Simulation summary

crystal; symmetry; case; theory; remark; result
NiFe; #166; (11-20) face, slab thickness = 7.5 Å; PBE; -; "electronic DOS in a window of about ±0.2 eV centered on the Fermi energy 1.104 states/eV per atom; spin polarisation near the Fermi level -62.11 %; maximum spin magnetic moment on a single atom 2.967 Bohr magnetons"
Ru2CoNi3Al6; #65; (010) face, slab thickness = 6.2 Å; PBE; -; electronic DOS in a window of about ±0.2 eV centered on the Fermi energy 0.535 states/eV per atom
SnGe; #51; (001) face, H-passivated thin film, t = 18.8 Å; RPBE; doubtful; electronic DOS in a window of about ±0.2 eV centered on the Fermi energy 0.051 states/eV per atom
Ti2PtNiSi2; #11; (010) face, slab thickness = 3.7 Å; PBEsol; -; electronic DOS in a window of about ±0.2 eV centered on the Fermi energy 0.778 states/eV per atom
Ga2Al3; #12; (010) face, slab thickness = 10.3 Å; PBEsol; doubtful; electronic DOS in a window of about ±0.2 eV centered on the Fermi energy 0.488 states/eV per atom
Hf2Te3S3; #6; isolated sheet, layer number N = 1; LDA; -; electronic DOS in a window of about ±0.2 eV centered on the Fermi energy 0.165 states/eV per atom
HfCuGe; #139; -; revPBE; -; electronic DOS in a window of about ±0.2 eV centered on the Fermi energy 0.268 states/eV per atom
Sn4As3; #166; (10-11) face, slab thickness = 10.7 Å; PBE; -; electronic DOS in a window of about ±0.2 eV centered on the Fermi energy 0.363 states/eV per atom
TiMo2VTe8; Pm; sheet, 2 layers; PBE+D3(BJ); -; electronic DOS in a window of about ±0.2 eV centered on the Fermi energy 0.515 states/eV per atom
LiZn; -; (111)-oriented film, approx. thickness 14 Å, Cd instead of the outermost Zn; PBE; -; electronic DOS in a window of about ±0.2 eV centered on the Fermi energy 0.412 states/eV per atom
BaNi2As2; #12; (010) face, slab thickness = 8.4 Å; PBEsol; -; electronic DOS in a window of about ±0.2 eV centered on the Fermi energy 0.720 states/eV per atom
CoPtGeSi; #4; -; LDA; -; electronic DOS in a window of about ±0.2 eV centered on the Fermi energy 0.504 states/eV per atom
TaWMo; Fmm2; (010) surface, 6.9 Å film; PBE; -; electronic DOS in a window of about ±0.2 eV centered on the Fermi energy 0.983 states/eV per atom
tantalum disilicide; -; (001)-oriented film, approx. thickness 9 Å, Nb instead of the outermost Ta; PBE; -; electronic DOS in a window of about ±0.2 eV centered on the Fermi energy 0.801 states/eV per atom
Ni2GeSi; #25; (110) face, slab thickness = 9.1 Å; RPBE; -; electronic DOS in a window of about ±0.2 eV centered on the Fermi energy 0.289 states/eV per atom
WC-type tantalum nitride; -; (11-20) face, slab thickness = 5.9 Å; rev-vdW-DF2; -; electronic DOS in a window of about ±0.2 eV centered on the Fermi energy 0.568 states/eV per atom